Calculations on Ba<sub>4</sub>CoCuSi<sub>6</sub> in Fmm2, No. 42 with HSE06 yield a density of electronic states g(E) within roughly 0.4 eV on either side of the Fermi level of 0.238 states/eV per atom, an electron spin polarization in an energy window around E<sub>F</sub> of -14.21 % and a largest local spin magnetic moment μ<sub>spin</sub> of 2.022 μB.
Calculations on Al<sub>3</sub>Cd<sub>3</sub>Ir<sub>2</sub>Rh<sub>4</sub> in Pmmm, No. 47 with TASK yield a density of electronic states g(E) within roughly 0.4 eV on either side of the Fermi level of 0.323 states/eV per atom.
Calculations on Co<sub>4</sub>GeIr<sub>2</sub>PtSi<sub>4</sub> in I4mm, No. 107 with MS1 yield a density of electronic states g(E) within roughly 0.4 eV on either side of the Fermi level of 0.307 states/eV per atom, an electron spin polarization in an energy window around E<sub>F</sub> of -1.84 % and a largest local spin magnetic moment μ<sub>spin</sub> of 0.894 μB.
Calculations on Co<sub>2</sub>Fe<sub>2</sub>Ni<sub>2</sub>Pd in Cm, No. 8 (0% unlike-species pairs, R3m ordering) with r²SCAN yield a density of electronic states g(E) within roughly 0.4 eV on either side of the Fermi level of 0.880 states/eV per atom, an electron spin polarization in an energy window around E<sub>F</sub> of -68.29 % and a largest local spin magnetic moment μ<sub>spin</sub> of 2.922 μB.
Calculations on CmPd<sub>3</sub> in Pm-3m, No. 221 with rMS-RPBEl yield a density of electronic states g(E) within roughly 0.4 eV on either side of the Fermi level of 0.681 states/eV per atom and a largest local spin magnetic moment μ<sub>spin</sub> of 6.943 μB.
Calculations on AlCu<sub>21</sub>Ir<sub>2</sub> in P2/m, No. 10 with EV93 yield a density of electronic states g(E) within roughly 0.4 eV on either side of the Fermi level of 0.372 states/eV per atom.
With r²SCAN, we obtain for C14 Os<sub>2</sub>Y in P6<sub>3</sub>/mmc, No. 194 (+3.6% biaxial (0001) strain at constant perpendicular cell length) a density of electronic states g(E) within roughly 0.4 eV on either side of the Fermi level of 0.991 states/eV per atom, a strain energy of 66.28 meV per atom and a half-trace of the in-plane stress tensor (compression negative) of 14.89 GPa.
Calculations on Zr3PdSi3 in C2/m (+3% biaxial strain in the (001) plane) with r²SCAN yield a density of electronic states g(E) within roughly 0.4 eV on either side of the Fermi level of 0.435 states/eV per atom, a strain energy of 26.76 meV per atom and a half-trace of the in-plane stress tensor (compression negative) of 7.891 GPa.
With PBEsol, we obtain for AgIn<sub>3</sub>Ni<sub>8</sub> in R3m, No. 160 (under 5 GPa pressure) a density of electronic states g(E) within roughly 0.4 eV on either side of the Fermi level of 1.042 states/eV per atom.
With HSE06, we obtain for ZrTi2Pd5 in I4/mmm a density of electronic states g(E) within roughly 0.4 eV on either side of the Fermi level of 0.457 states/eV per atom.
With r²SCAN, we obtain for La<sub>2</sub>Zn<sub>17</sub> in R-3m, No. 166 a density of electronic states g(E) within roughly 0.4 eV on either side of the Fermi level of 0.245 states/eV per atom.
Calculations on CdNZnZr<sub>4</sub> in P-1, No. 2 with HSE06 yield a density of electronic states g(E) within roughly 0.4 eV on either side of the Fermi level of 0.555 states/eV per atom.